{"compound": "AuCo2Zr2(101) surface", "space_group": "P4/mbm, no. 127", "system": "10.3 Å thick layer", "method": "LDA", "computed band-gap energy [eV]": 0.00}
{"compound": "WTi2Ge2", "space_group": "P4/mbm, no. 127", "system": "neutral titanium-site vacancy (V_Ti), 30-atom host supercell", "method": "rev-vdW-DF2", "density of states within about 0.4 eV of the Fermi energy [states/eV per atom]": 0.501}